Computed values

Within r2SCAN, Y<sub>8</sub>NSe<sub>3</sub>S<sub>3</sub> (R-3m) is found to have a nearest-neighbour bond length d(Y–N) of 2.48 angstrom, a nearest-neighbour bond length d(Y–S) of 2.69 angstrom and a nearest-neighbour bond length d(Y–Se) of 2.87 angstrom.
BaAlSn<sub>3</sub> (Cmcm) was studied in r2SCAN, where its nearest-neighbour bond length d(Al–Sn) equals 2.75 angstrom and its nearest-neighbour bond length d(Ba–Sn) equals 3.73 angstrom.
Within r2SCAN, Sc<sub>3</sub>Zn<sub>3</sub>C (Fd-3m) is found to have a nearest-neighbour bond length d(Sc–C) of 2.30 angstrom and a shortest Zn–Zn distance of 2.59 angstrom.
Within r2SCAN, perovskite-type PrRh3B is found to have a nearest-neighbour bond length d(Rh–B) of 2.12 angstrom and a nearest-neighbour bond length d(Pr–Rh) of 3.00 angstrom.